tetragonal ZrSiP [P4/nmm, tetragonal] by r2SCAN meta-GGA => ρ_calc 4.84 g/cm³, energy above the convex hull of competing phases 165 meV/atom, cohesive energy per atom 5.45 eV/atom, N(E_F) 0.28 per eV per atom